DFT results

With r2SCAN+rVV10, we obtain for the Fd-3m Bi₂Ir₂O₇ (100)/Fm-3m ScB₁₂ (100) interface a work of separation of 3.47 J/m², a shortest distance across of 1.25 Å and a contact potential of -0.69 eV.